DFT results

Ag6CSe (P-6m2) was studied in PET-MAD-S 1.6 (machine-learned potential), where its formation energy equals 0.7 eV/atom. Cr4NaO8 (P1) was studied in PBE+U, where its magnetic moment equals 0.7 μB/atom. ilmenite-type ZnGeO3 (R-3) was studied in PBE, where its bulk modulus equals 163 GPa. Within PET-OMat-S (machine-learned potential), Cu2FeWSb2 (P4mm) (uniaxial strain ε = +4.5% along [110]) is found to have a volume of 17 Å³/atom. rock-salt ScN (Fm-3m) was studied in PBEsol, where its density of states within about 0.2 eV of the Fermi level equals 0.031 states/eV per atom. Within PET-MAD-S 1.6 (machine-learned potential), LaN (Fm-3m) (lattice parameters set to LaO values) is found to have a longitudinal speed of sound in a polycrystal of 6.101 km/s, a transverse speed of sound in a polycrystal of 3.356 km/s and an elastic Debye temperature of 432.5 K. As measured, unstrained LaN (B1, Fm-3m) has a Debye temperature of 300 K (calorimetric, computed per mole of metal atoms, not per mole of all atoms, low-temperature specific heat). ordered AlP0.5As0.5 (R3m) (external pressure of 2 GPa) was studied in PBE, where its theoretical band gap equals 1.4 eV. Al3Ag (Cmmm) was studied in EAM (force field), where its volume equals 17 Å³/atom. Within PBEsol, VTa2C2 (R-3m) is found to have a formation energy of -0.6 eV/atom. Ni3Au3Fe2 (Pmmm) was studied in PBEsol, where its formation energy equals 0.1 eV/atom. MoN (P6_3/mmc) was studied in PBE, where its density of states within about 0.2 eV of the Fermi level equals 0.394 states/eV per atom. Nb2HfPb3O9 (Cmmm) (+2% (100) biaxial strain) was studied in WC, where its volume equals 14 Å³/atom. Ni2PdPtSi4 (Pm) was studied in LDA, where its density of states within about 0.2 eV of the Fermi level equals 0.314 states/eV per atom. Within PBE, BAlSb2 (P-4m2) (-1.2% uniaxial strain along [110]) is found to have an energy relative to the unstrained cell of 0.737 meV/atom and a uniaxial stress, positive in tension of -0.845 GPa. Within PBE, t-ZrO2 (shear strain of +1.5% between the [001] and [100] directions) is found to have a mean distance to the nearest neighbour of 2.077 Å, a shortest distance from Zr to its first shell of neighbours of 2.075 Å and a longest distance from Zr to its first shell of neighbours of 2.083 Å. Ga2PAs (Cm) was studied in PET-OMat-S+D3(BJ) (machine-learned potential), where its bulk modulus equals 74 GPa.